We ran LAK on r²SCAN geometries on an In atom (with a share of the trapped electrons; neighbours O at 2.13, 2.18 and 2.21 Å; nearest metal In at 2.74 Å; 2.69 Å from the defect) at interstitial H (charge -1; as a hydroxyl; nearest metals Ga at 2.5 Å, In at 2.6 Å, In at 2.7 Å, Ga at 2.8 Å and In at 3.1 Å) in amorphous oxide with a metal composition of In:Ga:Zn = 4:1:1 (remark: such values missed their lab check, which had only other elements; a learned potential made the glass; metals trap two of the electrons, and in HSE06 such forms are almost never as stable as charge +1; includes a lasting rearrangement of the glass) and found that its ¹¹⁵In NMR quadrupolar coupling parameter C_Q is 366 MHz and its quadrupole asymmetry parameter η is 0.42. We ran ωB97M-V/C-PCM//B3LYP-D4 on hydrolysis of the Sn–O bond in the SnO2 cluster model Sn(OH)3-OSn(OH)3 by H2O in aqueous solution (hydrolytic cleavage in neat water with 2 additional explicit waters) (remark: this method missed its lab check; includes the metal's uptake of water; the metal may hold too few waters; forms with a further bridge, which can be much lower, were left out) and found that its Gibbs energy change ΔG for forming the prereaction complex from the separated reactants at 25 °C is -81.6 kJ mol⁻¹ and its relative free energy of the product complex (PC) at 25 °C, with the sum of the isolated reactants set to zero is -33.6 kJ mol⁻¹.